Computed values

an O vacancy near the interface of HfO2 on Ge(001), 0.4 Å into the amorphous HfO2 from interface 1, the upper (001) face of Ge against HfO2, at a site bonded to 2 Ge + 1 Hf / DFT-HSE06 (remark: one site in one model; shallow levels aren't counted) / stable charge across the gap of Ge: 0.00 e
monoclinic HfO$_{2}$, Hg replacing Hf (Hg$_{\mathrm{Hf}}$), charge -3, spin 1/2, about C1 symmetry, nucleus: O with 2 Hf at 1.93 to 2.02 Å and 1 Hg at 2.31 Å, 2.31 Å from the atom with the most spin / DD-PBE0 on HSE06 geometries (remark: this charge is never the stable one) / isotropic ¹⁷O hyperfine coupling a: -77.2 MHz / axial ¹⁷O hyperfine coupling b (A∥ = a + 2b): -6.33 MHz / quadrupole coupling eQVzz/h of ¹⁷O: -0.76 MHz / net spin on the atom (in its Voronoi cell): 0.056 electrons
bare Pt(111), ordered monolayer of the amine C8H19N (R-NH2 → RNH2*, R = octyl) / rev-vdW-DF2 (remark: this kind of calculation missed its lab check) / packing density with the lowest energy per molecule (out of 3.75, 4.28 and 5): 3.75 molecules/nm²
amorphous silicon oxycarbide with 9% C and no H (modelled as Si42C10O64), reaction Si-C + HCl → Si-Cl + H-C of one molecule with one Si-C bond, at one 1.89 Å bond picked as typical, with the attacked Si bonded to 2 O and 2 C, and the leaving C to 4 Si at angles of 82°, 112° and 120° to the bond, with the molecule beside it, before it reacts / r2SCAN+rVV10 (remark: the glass is a bond-switching model) / distance from the attacked Si to the leaving C: 1.89 Å / distance from the attacked Si to the molecule's Cl: 6.08 Å / distance from the molecule's Cl to the transferred H: 1.29 Å / distance from the leaving C to the transferred H: 5.50 Å
a-InGaZnO (In:Ga:Zn = 4:1:1), O atom (bonded to 3 In and 1 Zn; 3.34 Å from the defect) at interstitial H (charge +1; as a hydroxyl; nearest metals In at 2.4 Å, In at 2.6 Å, In at 2.7 Å, Ga at 2.8 Å and Ga at 2.8 Å) / HSE06 on r2SCAN geometries (remark: such values missed their lab check; a learned potential made the glass; includes a lasting rearrangement of the glass) / quadrupole coupling C_Q of ¹⁷O: 1.37 MHz
a-InGaZnO (In:Ga:Zn = 2:1:3), O atom (bonded to 1 In and 2 Zn; to 2 In and 2 Zn without the defect; 3.11 Å from the defect) at an O vacancy with two H 3.6 and 3.9 Å away (charge +2; as one H on metal and a hydroxyl; the missing O was bonded to 1 In and 3 Zn; the metals nearest to the vacant site are Zn at 1.7 Å, Zn at 2.2 Å, Zn at 2.2 Å, In at 2.5 Å and Zn at 3.0 Å) / DFT-r2SCAN (remark: not checked against measurements; a learned potential made the glass; without the cell's charged background, about 0.2 eV higher per unit of positive charge; with the core hole its sign may differ) / initial-state O 1s binding-energy shift (relative to its element's mean in the defect-free film): 0.09 eV / initial-state O 1s binding-energy shift (relative to the same atom without the defect): 0.15 eV
amorphous In-Ga-Zn oxide (In:Ga:Zn = 3:1:1), O atom (bonded to 3 In and 1 Zn; 3.36 Å from the defect) at interstitial H (charge -1; as a hydroxyl; nearest metals Zn at 2.6 Å, In at 2.9 Å, In at 2.9 Å, Ga at 3.0 Å and In at 3.1 Å) / LAK on r2SCAN geometries (remark: such values missed their lab check; a learned potential made the glass; it may ionize in a larger cell; metals trap two of the electrons, and in HSE06 such forms are almost never as stable as charge +1) / quadrupole coupling C_Q of ¹⁷O: -1.95 MHz
S/ZrN(100) with 4.8 S atoms nm⁻² adsorbed on the originally clean surface, reaction 1/2 S2(g) → S(surface), 0.84 nm^2 surface supercell / RPBE//r2SCAN+rVV10 (remark: not checked against measurements; a rebuilt layer, which a real surface needn't reach) / mean reaction energy (from zero up to this coverage): -1.83 eV / mean reaction energy (from 2.4 per nm² up to this coverage): -1.84 eV
non-crystalline GeS$_{2}$, one Kr atom, closest guest–host pair Kr···S at 3.29 Å, in one cell's bottleneck centred 1.85 Å from the nearest atom of the glass without the guest / r2SCAN on r2SCAN+rVV10 geometries (remark: not checked against measurements; a learned potential made the glass) / barrier to permeation (highest point of the easiest path through the glass, relative to the free gas): 0.95 eV / barrier to diffusion (highest point of the easiest path through the glass, relative to the lowest site): 0.76 eV
Si$_{2}$W in I4/mmm, unsupported (110) film with a thickness of 2.95 nm, made, at 300 K, for charge transport in the [1$\bar{1}$$\bar{1}$] direction in a slab of 13 atomic planes / PBEsol + non-self-consistent spin-orbit coupling on rescaled r2SCAN geometries (remark: not checked against measurements) / ballistic conductance per width (Fermi level shifted by -0.2 eV): 10.9 G₀/nm / ballistic conductance per width (Fermi level shifted by -0.1 eV): 9.27 G₀/nm / ballistic conductance per width (Fermi level shifted by +0.1 eV): 8.99 G₀/nm / ballistic conductance per width (Fermi level shifted by +0.2 eV): 9.46 G₀/nm
a-InGaZnO (In:Ga:Zn = 3:2:1), O atom (bonded to 3 In and 1 Zn; 2.94 Å from the defect) at an O vacancy with one H 2.0 Å away (charge -1; as H on metal; the missing O was bonded to 3 In and 1 Ga; the metals nearest to the vacant site are Ga at 1.8 Å, In at 1.8 Å, In at 2.2 Å, In at 2.4 Å and Ga at 3.8 Å) / HSE06 on r2SCAN geometries (remark: such values missed their lab check; a learned potential made the glass; it may ionize in a larger cell; metals trap two of the electrons, and in HSE06 such forms are almost never as stable as charge +1) / quadrupole coupling C_Q of ¹⁷O: 4.05 MHz
hydroxylated α-cristobalite SiO$_{2}$(101) (single silanols, 4.9 OH/nm²), band of the O-H stretch of OH bonded to Si (the lower in wavenumber of 2 such; one mode per cell) at the reacting site after the step Zn-O-H* + HfCl4 → Zn-O-HfCl3* + HCl (earlier: ZnMe2 binds at O-H and loses Me as CH4, then H2O replaces the grafted group's Me with OH, releasing CH4), supercell cross-section 1.6 nm² / DFT-PBEsol (remark: not checked against measurements; the product may have lower forms; rough, from few k-points) / infrared intensity (per cell, summed over both in-plane directions): 96 km/mol
third transition state in the aqueous cleavage of the Si-H bond of SiH(NH2)2-H (a cluster model of hydrogen-rich nitride or polysilazane) by water, 3 further explicit waters, in pure water, associative path; at this point: 2 H transfers / B3LYP-D4/C-PCM / Si-H distance (bond to the leaving group): 1.486 Å / magnitude of the imaginary frequency: 1081 cm-1
isolated Co(ads) at step B (triangular microfacet) of Ir(111) / transition-state theory on RPBE with r2SCAN+rVV10's prefactor (remark: the same calculation in r2SCAN+rVV10 missed its lab check on barriers) / rate per path of hopping along the step's foot (25 °C): 140000 s⁻¹ / rate per path of hopping along the step's foot (100 °C): 4e+06 s⁻¹ / rate per path of hopping along the step's foot (250 °C): 1.8e+08 s⁻¹ / rate per path of hopping along the step's foot (400 °C): 1.5e+09 s⁻¹
AlN, Ge-Ge pair (Ge$_{\mathrm{Al}}$–Ge$_{\mathrm{Al}}$), charge +1, spin 1/2, about Cs symmetry, nucleus: Al with 4 N at 1.88 to 1.90 Å, 3.16 Å from the atom with the most spin, mean of 2 alike / DD-PBE0 on HSE06 geometries (remark: this charge is never the stable one; the isotropic part lacks core polarization) / isotropic ²⁷Al hyperfine coupling a: 13.7 MHz / axial ²⁷Al hyperfine coupling b (A∥ = a + 2b): 0.83 MHz
amorphous Ga-Zn oxide (Ga:Zn = 2:1), O atom (bonded to 3 Ga and 1 Zn; 3.71 Å from the defect) at an O vacancy with one H 3.5 Å away (charge -1; as H on metal; the missing O was bonded to 2 Ga and 1 Zn; the metals nearest to the vacant site are Ga at 1.3 Å, Ga at 1.8 Å, Zn at 2.1 Å, Ga at 3.2 Å and Ga at 3.5 Å) / DFT-r2SCAN (remark: not checked against measurements; a learned potential made the glass; metals trap two of the electrons; without the cell's charged background, about 0.2 eV higher per unit of positive charge; with the core hole its sign may differ) / initial-state O 1s binding-energy shift (relative to its element's mean in the defect-free film): 0.25 eV / initial-state O 1s binding-energy shift (relative to the same atom without the defect): -0.17 eV